Computed values

r2SCAN run on RuY2 (I4/mcm), (100) surface finished: adsorption energy of whole CH4 in r2SCAN = -0.08 eV
r2SCAN+rVV10, against HSE06's band edges run on CdMg2SeS2 (Cmc21), potassium atom occupying a cadmium lattice site (KCd) finished: defect's acceptor level, above the valence-band top = 1.35 eV, defect's deepest level, from the nearer band edge = 1.35 eV
HSE06 run on CuGd2RbS4 (Cmcm) finished: computed least direct gap = 2.09 eV
r2SCAN run on Heusler InAg2Ce (remark: the magnetic order is undecided) finished: largest atomic moment = 0.99 μB, magnetisation = 0.00 T, size of the spin polarisation at Fermi level = 0.00 % [measured: ordered moment 0.97 μB (L2_1 (Heusler), for Ce, neutron diffraction)]